First-principles data

* cesium zirconium tungsten oxide (Cs2ZrW3O12) (space group #5): r²SCAN valence-band separation Ev1 − Ev2 0.01 eV
* C12H14N2O3 (space group #2): r2SCAN+rVV10 valence-band separation Ev1 − Ev2 0.05 eV